Simulation summary

When a Zn atom (bonded to 4 O; 3.40 Å from the defect) at interstitial H (charge -1; as H on metal; nearest metals Ga at 1.6 Å, Zn at 1.7 Å, Zn at 2.8 Å, Ga at 3.1 Å and Zn at 3.4 Å) in amorphous gallium zinc oxide with an atomic Ga:Zn ratio of 1:2 is calculated with r2SCAN meta-GGA (remark: not checked against measurements; a learned potential made the glass; usually not the lowest form at this charge; includes a lasting rearrangement of the glass; without the cell's charged background, about 0.2 eV higher per unit of positive charge; with the core hole its sign may differ), the initial-state ΔBE(Zn 1s) vs. the Zn mean in the defect-free film is -0.23 eV and the ΔE$_{B}$(Zn 1s, initial state) with respect to the same site in the defect-free cell is -0.05 eV.
When a Zn atom (bonded to 4 O and 1 H; to 5 O without the defect; 1.69 Å from the defect) at interstitial H (charge -1; as H on metal; nearest metals Zn at 1.7 Å, Zn at 1.7 Å, Ga at 3.1 Å, Ga at 3.2 Å and Ga at 3.4 Å) in amorphous gallium zinc oxide with an atomic Ga:Zn ratio of 1:1 is calculated with r2SCAN meta-GGA (remark: not checked against measurements; a learned potential made the glass; usually not the lowest form at this charge; without the cell's charged background, about 0.2 eV higher per unit of positive charge; with the core hole its sign may differ), the initial-state ΔBE(Zn 1s) vs. the Zn mean in the defect-free film is -0.26 eV and the ΔE$_{B}$(Zn 1s, initial state) with respect to the same site in the defect-free cell is -0.29 eV.
When a Zn atom (bonded to 4 O; 2.97 Å from the defect) at interstitial H (charge -1; as H on metal; nearest metals Zn at 1.6 Å, Zn at 1.7 Å, Zn at 2.7 Å, Zn at 2.9 Å and Zn at 3.0 Å) in amorphous Ga-Zn oxide (Ga:Zn = 1:5) is calculated with r2SCAN meta-GGA (remark: not checked against measurements; a learned potential made the glass; usually not the lowest form at this charge; includes a lasting rearrangement of the glass; without the cell's charged background, about 0.2 eV higher per unit of positive charge; with the core hole its sign may differ), the initial-state ΔBE(Zn 1s) vs. the Zn mean in the defect-free film is -0.15 eV and the ΔE$_{B}$(Zn 1s, initial state) with respect to the same site in the defect-free cell is 0.03 eV.